Simulation summary

vdW-DF-cx predicts that a (110)-oriented surface of PdNiZnIn (F-43m, cubic) (6.5 Å thick) has a work function φ of 4.73 eV.
GGA-PBEsol gives a (110)-oriented surface of Ca2YZn3 (P4/mmm, tetragonal) (10.1 Å thick) a work function φ of 3.27 eV.
HSEsol+SOC gives a (110)-oriented surface of IrRh3 (Pmmm, orthorhombic) (8.8 Å thick) a work function φ of 5.28 eV.
rVV10 gives a 2D sheet of Ge2Sb4STe7 (Pm, monoclinic) (layer count 2) (remark: doubtful) a work function φ of 5.70 eV.